Simulation summary

Formula	Space group	Method	Formation energy [eV/atom]
Ni2CrO5	I41/amd	HSE	-1.40
AuFeSi2	C2221, #20	r²SCAN	0.08
MgAlPO	I-4m2	r2SCAN+rVV10	-1.66
PTi2	Pnma, #62	r²SCAN	-1.17
Ga5Ge2	P4/mmm, #123	r²SCAN	0.20
GaKTe2	I213, #199	HSE	-0.63
Al3K3Mn5O18Sb	P1, #1	r2SCAN+rVV10	-2.34
LuMgTiH7	C2/m	r2SCAN+rVV10	-0.47